harmonic transition-state theory on RPBE//rev-vdW-DF2 predicts that the reaction AlH2(N(CH3)3)* → AlH(N(CH3)3)* + H* on Rh(111) has a log10 of the backward rate constant in s⁻¹ (300 °C, per site at unit coverages) of 12.3.
harmonic transition-state theory on RPBE//rev-vdW-DF2 predicts that the reaction RuF* → Ru* + F* on Ru(0001) precovered with 23.6 B per nm² (1.02 nm² cell) (remark: the surface itself rearranges; the layer rearranges into a lower form than its reference; the layer has a lower arrangement that the search missed; the search may have missed a lower arrangement of the layer; only an estimate, as no saddle converged) has a log10 of the backward rate constant in s⁻¹ (300 °C, per site at unit coverages) of 6.5.
harmonic transition-state theory on RPBE//rev-vdW-DF2 gives AlHF* → AlF* + H* on Al/Ir-terminated IrAl(110) a log10 of the backward rate constant in s⁻¹ (300 °C, per site at unit coverages) of 11.0.
harmonic transition-state theory on r²SCAN+rVV10//rev-vdW-DF2 predicts that the reaction MoO2(CH3)I* + H* → MoO2I* + CH4* on Mo(110) (remark: the same calculation in rev-vdW-DF2 missed its lab check on barriers; a bond is so stretched that an adsorbate may be little more than its pieces; the saddle is only one stage's, and another may be higher; DFT didn't follow the whole path) has a log10 of the backward rate constant in s⁻¹ (300 °C, per site at unit coverages) of 7.6.
harmonic transition-state theory on RPBE//rev-vdW-DF2 gives the reaction RuCp2* → Ru(cyclo[CCHCHCHCH])(Cp)* + H* on Ru/Si-terminated CsCl-type RuSi(110) (remark: the barrier may be too low, as DFT didn't follow the whole path) a log10 of the backward rate constant in s⁻¹ (300 °C, per site at unit coverages) of 7.2 and a log10 of the reaction probability per collision from the gas (300 °C) of -12.8.
harmonic transition-state theory on r²SCAN+rVV10//rev-vdW-DF2 gives MoO(NH)Cl$_3$_ads + H_ads → MoO(NH)Cl$_2$_ads + HCl_ads on Mo$_2$N(001) (β phase, Mo/N-terminated) (remark: the same calculation in rev-vdW-DF2 missed its lab check on barriers; a lower minimum than the products' lies just after the saddle; a much lower path may exist; only an estimate, as no saddle converged) a log10 of the backward rate constant in s⁻¹ (300 °C, per site at unit coverages) of 6.1.
harmonic transition-state theory on RPBE//rev-vdW-DF2 gives the reaction Al(CH3CH(CH2)CH3)2(dmap)* → Al(CH3CH(CH2)CH3)(dmap)* + CH3CH(CH2)CH3* on Al-terminated θ-CuAl2(001) (dmap: 1-dimethylamino-2-propoxide) a log10 of the backward rate constant in s⁻¹ (300 °C, per site at unit coverages) of -1.7 and a log10 of the reaction probability per collision from the gas (300 °C) of -16.6.
harmonic transition-state theory on optB88-vdW//rev-vdW-DF2 predicts that Si$_3$H$_8$* → SiH$_3$SiH$_2$* + SiH$_3$* on Si-terminated IrSi(011) (lattice parameters b < a < c) (remark: the same calculation in rev-vdW-DF2 missed its lab check on barriers; an adsorbate has partly split; it probably has a faster way to split; only an estimate, as no saddle converged) has a log10 of the backward rate constant in s⁻¹ (300 °C, per site at unit coverages) of -11.3.